{"compound": "Se vacancy decorated with F near the amorphous Al2O3/monolayer WSe2 interface", "system": "1.6 Å from interface 1, on the WSe2 monolayer side", "method": "HISS", "remark": "one site in one model; a metastable level in HSE06; the same calculation in HSE06 missed its lab check", "thermodynamic charge transition level ε(+1/0) relative to the valence band maximum of monolayer WSe2 [eV]": 0.71}